Computed values

formula; symmetry; theory; result
GdYTi3N5; R3m; r2SCAN; "mass per unit volume 6.73 g/cm^3; formation energy ΔE_cp relative to the most competing phases 119 meV/atom; cohesive energy of the solid 6.41 eV/atom; DOS at the Fermi level 0.34 per eV per atom"
BaSbBr; Pnma; vdW-DF3-opt2; "mass per unit volume 5.41 g/cm^3; formation energy ΔE_cp relative to the most competing phases 81 meV/atom"
MnRhIr; P4mm; r2SCAN; "mass per unit volume 14.18 g/cm^3; formation energy ΔE_cp relative to the most competing phases 21 meV/atom; cohesive energy of the solid 5.56 eV/atom; DOS at the Fermi level 0.81 per eV per atom"
KCaP; P63/mmc; r2SCAN; "mass per unit volume 2.42 g/cm^3; formation energy ΔE_cp relative to the most competing phases 114 meV/atom; cohesive energy of the solid 2.96 eV/atom"